{"formula": "CsCl-type cobalt aluminide", "case": "-0.5% equibiaxial strain in (001)", "xc": "rVV10", "electronic density of states near the Fermi level (within about 0.2 eV) [states/eV per atom]": 0.436, "⟨v_F⟩ [10⁵ m/s]": 2.798, "orientationally averaged unscreened plasma frequency [eV]": 3.939, "in-plane Drude plasma frequency [eV]": 3.911, "Drude plasma energy ħω_p along the c axis [eV]": 3.995, "directionally averaged resistivity–mean free path product [10⁻¹⁶ Ω m²]": 17.38}
{"formula": "fcc silver", "xc": "DFT (r2SCAN)", "electronic density of states near the Fermi level (within about 0.2 eV) [states/eV per atom]": 0.258, "⟨v_F⟩ [10⁵ m/s]": 14.71, "orientationally averaged unscreened plasma frequency [eV]": 9.344, "directionally averaged resistivity–mean free path product [10⁻¹⁶ Ω m²]": 8.493, "experiment": "plasma energy 9.2 eV (Drude fit with constant interband permittivity)"}
{"formula": "tetragonal Ti₂ZrNbN₄", "sg": "P4/mmm", "xc": "DFT-PBEsol", "electronic density of states near the Fermi level (within about 0.2 eV) [states/eV per atom]": 0.399, "shear modulus (VRH average) [GPa]": 175.5, "modulus of elasticity (Hill average) [GPa]": 438.8, "elastic modulus C11 [GPa]": 526.8, "elastic modulus C12 [GPa]": 230.4, "elastic modulus C13 [GPa]": 128.0}
{"formula": "trigonal Al₂Mo₃TiC₂", "sg": "P3m1", "xc": "BLYP", "electronic density of states near the Fermi level (within about 0.2 eV) [states/eV per atom]": 0.380}
{"formula": "HfZrC2", "sg": "R-3m", "xc": "DFT (r2SCAN)", "electronic density of states near the Fermi level (within about 0.2 eV) [states/eV per atom]": 0.127, "orientationally averaged unscreened plasma frequency [eV]": 3.448, "in-plane Drude plasma frequency [eV]": 3.427, "Drude plasma energy ħω_p along the c axis [eV]": 3.489, "directionally averaged resistivity–mean free path product [10⁻¹⁶ Ω m²]": 29.61, "basal-plane ρλ [10⁻¹⁶ Ω m²]": 29.95}
{"formula": "D022 Ga₃Ta", "xc": "DFT (r2SCAN)", "electronic density of states near the Fermi level (within about 0.2 eV) [states/eV per atom]": 0.158, "orientationally averaged unscreened plasma frequency [eV]": 2.454, "in-plane Drude plasma frequency [eV]": 2.444, "Drude plasma energy ħω_p along the c axis [eV]": 2.472, "directionally averaged resistivity–mean free path product [10⁻¹⁶ Ω m²]": 43.14, "basal-plane ρλ [10⁻¹⁶ Ω m²]": 48.29}
{"formula": "AlB2-type niobium diboride", "sg": "P6/mmm", "case": "uniaxially strained by +1% along [112̄0]", "xc": "DFT-PBEsol", "electronic density of states near the Fermi level (within about 0.2 eV) [states/eV per atom]": 0.335, "⟨v_F⟩ [10⁵ m/s]": 8.214, "orientationally averaged unscreened plasma frequency [eV]": 8.413, "directionally averaged resistivity–mean free path product [10⁻¹⁶ Ω m²]": 6.154, "E_strain [meV/atom]": 1.514, "uniaxial stress (tension positive) [GPa]": 5.268}
{"formula": "RhPtNiAl3", "sg": "P4mm", "xc": "DFT (r2SCAN)", "electronic density of states near the Fermi level (within about 0.2 eV) [states/eV per atom]": 0.346, "shear modulus (VRH average) [GPa]": 70.23, "modulus of elasticity (Hill average) [GPa]": 188.3, "elastic modulus C11 [GPa]": 255.1, "elastic modulus C12 [GPa]": 157.7, "elastic modulus C13 [GPa]": 179.3}
{"formula": "rock salt lutetium monosulfide", "sg": "Fm3̄m", "xc": "DFT-PBE", "electronic density of states near the Fermi level (within about 0.2 eV) [states/eV per atom]": 0.431, "⟨v_F⟩ [10⁵ m/s]": 9.011, "orientationally averaged unscreened plasma frequency [eV]": 7.408, "directionally averaged resistivity–mean free path product [10⁻¹⁶ Ω m²]": 9.164}
{"formula": "rhombohedral nickel subsulfide (Ni₃S₂)", "sg": "R32", "xc": "DFT (LDA)", "electronic density of states near the Fermi level (within about 0.2 eV) [states/eV per atom]": 0.363}
{"formula": "tetragonal VZrC₂", "sg": "P4/mmm", "xc": "DFT (r2SCAN)", "electronic density of states near the Fermi level (within about 0.2 eV) [states/eV per atom]": 0.467, "⟨v_F⟩ [10⁵ m/s]": 4.194, "shear modulus (VRH average) [GPa]": 181.5, "modulus of elasticity (Hill average) [GPa]": 438.8, "elastic modulus C11 [GPa]": 485.5, "elastic modulus C12 [GPa]": 144.5}
{"formula": "B2 MgAg", "sg": "Pm-3m", "case": "+2.4% biaxial strain in the (110) plane", "xc": "optB88-vdW", "electronic density of states near the Fermi level (within about 0.2 eV) [states/eV per atom]": 0.285, "⟨v_F⟩ [10⁵ m/s]": 12.89, "orientationally averaged unscreened plasma frequency [eV]": 8.477, "directionally averaged resistivity–mean free path product [10⁻¹⁶ Ω m²]": 9.297, "half-trace of the in-plane stress tensor (compression negative) [GPa]": 3.006}
{"formula": "tetragonal CuPtWTi", "sg": "P4mm", "xc": "DFT-PBEsol", "electronic density of states near the Fermi level (within about 0.2 eV) [states/eV per atom]": 1.007, "⟨v_F⟩ [10⁵ m/s]": 2.171, "orientationally averaged unscreened plasma frequency [eV]": 3.479, "in-plane Drude plasma frequency [eV]": 3.768, "Drude plasma energy ħω_p along the c axis [eV]": 2.814, "directionally averaged resistivity–mean free path product [10⁻¹⁶ Ω m²]": 10.29}
{"formula": "hexagonal Pd₂InSb", "sg": "P6̄m2", "xc": "DFT-PBE", "electronic density of states near the Fermi level (within about 0.2 eV) [states/eV per atom]": 0.540, "⟨v_F⟩ [10⁵ m/s]": 6.759}
{"formula": "Li3Si", "sg": "Pm-3m", "xc": "DFT-PBEsol", "electronic density of states near the Fermi level (within about 0.2 eV) [states/eV per atom]": 0.518, "⟨v_F⟩ [10⁵ m/s]": 6.463, "orientationally averaged unscreened plasma frequency [eV]": 6.887, "directionally averaged resistivity–mean free path product [10⁻¹⁶ Ω m²]": 8.147}
{"formula": "TiMoN", "sg": "I-4m2", "xc": "RPBE", "electronic density of states near the Fermi level (within about 0.2 eV) [states/eV per atom]": 0.604}
{"formula": "fluorite-type Ga₂Pt", "case": "-1% equibiaxial strain in (110)", "xc": "DFT (LDA)", "electronic density of states near the Fermi level (within about 0.2 eV) [states/eV per atom]": 0.388, "⟨v_F⟩ [10⁵ m/s]": 10.27}
{"formula": "B2 RuTi", "sg": "Pm3̄m", "xc": "DFT-PBEsol", "electronic density of states near the Fermi level (within about 0.2 eV) [states/eV per atom]": 0.268, "⟨v_F⟩ [10⁵ m/s]": 6.644, "orientationally averaged unscreened plasma frequency [eV]": 4.945, "directionally averaged resistivity–mean free path product [10⁻¹⁶ Ω m²]": 14.67}
{"formula": "tetragonal AgTi", "sg": "P4/nmm", "case": "at the lattice parameters of TiCd", "xc": "DFT-PBE", "electronic density of states near the Fermi level (within about 0.2 eV) [states/eV per atom]": 0.827}
{"formula": "tetragonal Al₂GaAsN₄", "sg": "I4̄2m", "xc": "DFT (r2SCAN)", "electronic density of states near the Fermi level (within about 0.2 eV) [states/eV per atom]": 0.075}
{"formula": "tetragonal SnInAg₂", "sg": "P4/mmm", "xc": "r2SCAN+rVV10+SOC", "electronic density of states near the Fermi level (within about 0.2 eV) [states/eV per atom]": 0.303, "⟨v_F⟩ [10⁵ m/s]": 12.01}
{"formula": "rhombohedral VTaC₂", "sg": "R3m", "xc": "optB88-vdW", "electronic density of states near the Fermi level (within about 0.2 eV) [states/eV per atom]": 0.542, "⟨v_F⟩ [10⁵ m/s]": 3.444}
{"formula": "YNi2B2C", "sg": "I4/mmm", "case": "-3% biaxial strain in the (001) plane", "xc": "DFT (LDA)", "electronic density of states near the Fermi level (within about 0.2 eV) [states/eV per atom]": 0.460, "E_strain [meV/atom]": 21.87, "half-trace of the in-plane stress tensor (compression negative) [GPa]": -12.46}
{"formula": "palladosilicide (palladium silicide)", "xc": "DFT (LDA)", "electronic density of states near the Fermi level (within about 0.2 eV) [states/eV per atom]": 0.224}